In4GaPAs4 [Imm2], -2.4% uniaxial strain along [010], other dimensions held / BEEF-vdW / total energy per atom referenced to zero strain 4.868 meV per atom / uniaxial stress (tension positive) -2.321 GPa
MgBiO₃ [R-3, rhombohedral], +2% biaxial strain in the (10-10) plane / GGA-PBEsol / total energy per atom referenced to zero strain 7.473 meV per atom / average in-plane normal stress (+ tensile, − compressive) 4.352 GPa
ordered CuIn₀.₅Al₀.₅Se₂ [I-4, tetragonal], +1.5% biaxial strain in the (001) plane / GGA-PBEsol / total energy per atom referenced to zero strain 2.187 meV per atom / average in-plane normal stress (+ tensile, − compressive) 1.022 GPa
MoP₂ [C2/m, monoclinic], -3% biaxial strain in the (001) plane / GGA-PBEsol / total energy per atom referenced to zero strain 32.92 meV per atom / average in-plane normal stress (+ tensile, − compressive) -12.92 GPa
ScSnSbTe₄ [R3m, rhombohedral], -2% uniaxial strain along [0001] / optB88-vdW / total energy per atom referenced to zero strain 1.754 meV per atom / uniaxial stress (tension positive) -0.840 GPa
CaCo2O6 [P-31m], +1.5% uniaxial strain along [11-20] / PET-OMat-S (machine-learned potential) / total energy per atom referenced to zero strain 1.009 meV per atom / uniaxial stress (tension positive) 1.720 GPa
ordered MgS₀.₄Te₀.₆ [I-4m2, tetragonal], +3.6% shear strain between [110] and [001] / GGA-PBEsol / total energy per atom referenced to zero strain 2.056 meV per atom / shear stress 0.646 GPa
K₂NaH₂F [Cm, monoclinic], +1.2% biaxial strain in the (001) plane / PET-MAD-S 1.6 (machine-learned potential) / total energy per atom referenced to zero strain 0.763 meV per atom / average in-plane normal stress (+ tensile, − compressive) 0.541 GPa